{"formula": "orthorhombic Ag2HgSnSe4", "sg": "Pmn21", "case": "Au on the Hg site, 1/4 substitution", "xc": "BEEF-vdW", "remark": "doubtful: it includes the strain energy of another functional's geometry", "substitution energy [eV]": 0.7}
{"formula": "rhombohedral Sc2SbSe", "sg": "R-3m", "case": "Bi on the Sc site, 1/14 substitution", "xc": "r²SCAN", "DOS within ~0.4 eV of E_F [states/eV per atom]": 0.493}